Simulation summary

Ti5Nb2Mo5 [C2/m] was studied in r2SCAN meta-GGA, where its G-modulus equals 53.5 GPa, its E equals 146 GPa, its negative ratio of transverse to axial strain equals 0.37, its density ρ equals 7.69 g/cm³, its bulk modulus −V(∂P/∂V) equals 181 GPa and its universal elastic anisotropy index equals 1.0.

La7Bi [Fm-3m] was studied in r2SCAN meta-GGA, where its G-modulus equals 19.7 GPa, its E equals 49.0 GPa, its negative ratio of transverse to axial strain equals 0.24, its density ρ equals 7.18 g/cm³, its bulk modulus −V(∂P/∂V) equals 32.0 GPa and its universal elastic anisotropy index equals 0.33.

Within r2SCAN+U, SrCr2F6 [C2/m] is found to have a G-modulus of 17.1 GPa, an E of 46.6 GPa, a negative ratio of transverse to axial strain of 0.36, a density ρ of 3.67 g/cm³, a bulk modulus −V(∂P/∂V) of 53.1 GPa and a universal elastic anisotropy index of 3.3.

Within r2SCAN+rVV10, Ba2(H2PO3)2(C2O4) [C2/c] is found to have a G-modulus of 21.2 GPa, an E of 56.1 GPa, a negative ratio of transverse to axial strain of 0.32, a density ρ of 3.57 g/cm³, a bulk modulus −V(∂P/∂V) of 51.4 GPa and a universal elastic anisotropy index of 0.68.

Within r2SCAN+U, BaMn2F6 [P-31m] is found to have a G-modulus of 18.4 GPa, an E of 50.1 GPa, a negative ratio of transverse to axial strain of 0.36, a density ρ of 3.99 g/cm³, a bulk modulus −V(∂P/∂V) of 57.9 GPa and a universal elastic anisotropy index of 1.6.

BaTiSe2S [P4/mmm] was studied in r2SCAN+rVV10, where its G-modulus equals 36.4 GPa, its E equals 93.6 GPa, its negative ratio of transverse to axial strain equals 0.28, its density ρ equals 5.11 g/cm³, its bulk modulus −V(∂P/∂V) equals 72.0 GPa and its universal elastic anisotropy index equals 0.11.

Within r2SCAN meta-GGA, Cr3N [C2221] is found to have a G-modulus of 100 GPa, an E of 237 GPa, a negative ratio of transverse to axial strain of 0.18, a density ρ of 6.14 g/cm³, a bulk modulus −V(∂P/∂V) of 124 GPa and a universal elastic anisotropy index of 0.37.

Within r2SCAN meta-GGA, YAu8Al4 [I4/mmm] is found to have a G-modulus of 32.2 GPa, an E of 88.4 GPa, a negative ratio of transverse to axial strain of 0.37, a density ρ of 12.9 g/cm³, a bulk modulus −V(∂P/∂V) of 116 GPa and a universal elastic anisotropy index of 0.96.

CsHTe [Amm2] was studied in r2SCAN+rVV10, where its G-modulus equals 6.2 GPa, its E equals 16.1 GPa, its negative ratio of transverse to axial strain equals 0.30, its density ρ equals 4.16 g/cm³, its bulk modulus −V(∂P/∂V) equals 13.2 GPa and its universal elastic anisotropy index equals 1.1.

KPu2F8 [C2/m] was studied in r2SCAN meta-GGA, where its G-modulus equals 23.7 GPa, its E equals 62.4 GPa, its negative ratio of transverse to axial strain equals 0.32, its density ρ equals 6.80 g/cm³, its bulk modulus −V(∂P/∂V) equals 52.6 GPa and its universal elastic anisotropy index equals 3.3.

Within r2SCAN+rVV10, SrInAs [Pnma] is found to have a G-modulus of 24.1 GPa, an E of 60.9 GPa, a negative ratio of transverse to axial strain of 0.27, a density ρ of 5.31 g/cm³, a bulk modulus −V(∂P/∂V) of 43.0 GPa and a universal elastic anisotropy index of 0.17.

Ag3F4 [P63/m] was studied in r2SCAN meta-GGA, where its G-modulus equals 6.2 GPa, its E equals 18.0 GPa, its negative ratio of transverse to axial strain equals 0.46, its density ρ equals 6.19 g/cm³, its bulk modulus −V(∂P/∂V) equals 65.3 GPa and its universal elastic anisotropy index equals 4.2.